{"formula": "TiTa3V8", "sg": "P3m1", "xc": "r2SCAN", "EFG Vzz (Ti) [×10²¹ V/m²]": 0.69, "titanium electric field gradient (EFG) asymmetry parameter": 0.00, "Ti quadrupolar coupling constant CQ (absolute value) [MHz]": 4.11, "highest pure quadrupole resonance frequency of titanium [MHz]": 0.880}
{"formula": "Rb3Y2ZrS6", "sg": "C2/m", "xc": "r2SCAN+rVV10", "4p-projected electron count per Rb site in the occupied bands": 6.0, "centre of gravity of the occupied Rb 4p states with respect to the Fermi energy [eV]": -12.79, "4d-projected electron count per Y site in the occupied bands": 1.8, "4d-projected electron count per Zr site in the occupied bands": 2.6, "3p-projected electron count per S site in the occupied bands": 4.9, "centre of gravity of the occupied S 3p states with respect to the Fermi energy [eV]": -4.23}
{"formula": "Zr2Pd4GaAl", "sg": "P-3m1", "xc": "r2SCAN", "4d-projected electron count per Zr site in the occupied bands": 2.8, "centre of gravity of the occupied Zr 4d states with respect to the Fermi energy [eV]": -2.41, "4d-projected electron count per Pd site in the occupied bands": 9.2, "centre of gravity of the occupied Pd 4d states with respect to the Fermi energy [eV]": -3.78, "4s-projected electron count per Ga site in the occupied bands": 1.2, "centre of gravity of the occupied Ga 4s states with respect to the Fermi energy [eV]": -6.84}
{"formula": "Sb11S18", "sg": "P1", "case": "antimony-121 Mössbauer spectra", "xc": "r2SCAN+rVV10", "mean IS (vs. InSb) [mm/s]": -5.08}
{"formula": "Ca2ZrRh3", "sg": "Cmmm", "xc": "r2SCAN", "volume per atom [Å^3/atom]": 18.9}
{"formula": "Fe4CuZn5", "sg": "P4/mmm", "xc": "r2SCAN", "remark": "metallic, and in good metals electrons carry most of the heat", "Pugh's ratio B/G": 2.56, "P-wave velocity VP [km s⁻¹]": 5.02, "transverse sound velocity [km s⁻¹]": 2.55, "average sound velocity [km s⁻¹]": 2.85, "Debye temp. [K]": 366, "minimum lattice thermal conductivity κ_min [W m⁻¹ K⁻¹]": 1.0}
{"formula": "FePd8Ag2", "sg": "C2/m", "xc": "r2SCAN", "orbital-resolved DOS at EF for Fe 3d (eV⁻¹ per Fe atom)": 0.38, "orbital-resolved DOS at EF for Pd 4d (eV⁻¹ per Pd atom)": 0.68, "orbital-resolved DOS at EF for Ag 4d (eV⁻¹ per Ag atom)": 0.081}
{"formula": "CaPdAlSi2", "sg": "I-4m2", "xc": "r2SCAN", "interband ε2 at 0.5 eV": 7.1, "interband ε2 at 0.75 eV": 8.7, "interband ε2 at 1 eV": 11, "interband ε2 at 1.25 eV": 16, "interband ε2 at 1.5 eV": 14, "interband ε2 at 2 eV": 16}